Compound	Case	Functional	Remark	Mean Y ECoN	Mean Y bond distance [Å]	Mean net atomic charge of Y from Bader analysis [e]	Minimum Y–H distance [Å]	Mean per-bond change in bond vector at large distances from the dopants [Å]
unsupported (001) nanosheet comprising 6 cationic layers of orthorhombic Pca21-ZrO2	polarization along c, 1×2 cell, OH⁻-capped positive face and H⁺-capped negative face with 2 of each per cell, 1 Y replacing Zr with 1 extra H on interstitial sites per 53 Å² cell, dopants in the outermost cation layer of the OH⁻-capped face	r2SCAN+rVV10	not checked against measurements; includes a lasting rearrangement of the host	4.8	2.234	2.25	4.78	0.01